DFT-r2SCAN predicts that MoMg3N4 in Pmn21 has an E_form of -1.00 eV/atom.